DFT results

When Ag3AsS4 in Pmn2_1 is calculated with DFT-PBEsol, the ΔHf is -0.09 eV atom⁻¹.

When Co2Ge in Pnma is calculated with DFT-PBEsol, the ΔHf is -0.22 eV atom⁻¹.